{"compound": "RuCo4Ni3", "space_group": "Pmm2", "method": "AM05", "remark": "doubtful: it includes the strain energy of another functional's geometry", "ΔEf [eV atom⁻¹]": 0.07}
{"compound": "NaBiS2", "space_group": "R-3m", "system": "started as P-3m1", "method": "DFT-PBEsol", "energy relative to the R-3m phase [meV per atom]": 0.30}
{"compound": "Ni2MnTaO6", "space_group": "R3", "method": "r2SCAN+rVV10", "remark": "doubtful: it includes the strain energy of another functional's geometry", "ΔEf [eV atom⁻¹]": -2.08}
{"compound": "Sc2Te2S", "space_group": "R-3m", "method": "r2SCAN+D3(BJ)", "atomic volume [Å³ per atom]": 25.9}
{"compound": "Sn4PbSe5", "space_group": "I4/m", "system": "+1.2% uniaxial strain along [100]", "method": "SG4", "atomic volume [Å³ per atom]": 26.7}
{"compound": "Ta5Fe", "space_group": "P4/mmm", "method": "MACE-MPA-0 (machine-learned potential)", "Hill shear modulus [GPa]": 54.43, "Hill-averaged Young's modulus [GPa]": 151.2, "C11 [GPa]": 306.3, "C12 [GPa]": 209.2, "C13 [GPa]": 176.4, "C33 [GPa]": 302.4}
{"compound": "Pb2Sn2SeTe3", "space_group": "C2/m", "method": "DFT (LDA)", "remark": "doubtful: it includes the strain energy of another functional's geometry", "ΔEf [eV atom⁻¹]": -0.32}
{"compound": "La2CAt2", "space_group": "P-3m1", "method": "HSEsol", "computed band gap [eV]": 0.89}
{"compound": "C12H8Br2AuN4", "space_group": "P-1", "system": "at 7.5 GPa", "method": "rVV10", "remark": "doubtful: the average over energy may be far from the value at the Fermi level itself, and can even change the other way", "density of states within about 0.4 eV of the Fermi energy [states/eV per atom]": 0.103}
{"compound": "Zr8Nb", "space_group": "I4/mmm", "method": "BEEF-vdW", "density of states within about 0.2 eV of the Fermi energy [states/eV per atom]": 1.695}
{"compound": "Au2InSn", "space_group": "Cm", "method": "DFT-PBEsol", "computed band gap [eV]": 0.00}
{"compound": "Cu2SnSe2Te", "space_group": "Imm2", "method": "OFR2", "remark": "doubtful: it includes the strain energy of another functional's geometry", "ΔEf [eV atom⁻¹]": -0.23}